Simulation summary

According to PBEsol, the (010) face of Ba2SrIn2As4 in C2/m (t_film = 8.7 Å) has a surface formation energy of 0.7 J/m2.

According to GAM, the (110) surface of Sc4AsSe4 in I4/m (6.0 Å film) has a surface formation energy of 0.7 J/m2.

At the HSE06 level, Pd2AgSn in Fm-3m (remark: doubtful: it includes the strain energy of another functional's geometry) shows a ΔHf of -0.5 eV atom⁻¹.

According to LDA, the (11-20) surface of Co2Ni7 in P-31m (6.4 Å film) has an electron work function of 4.9 eV.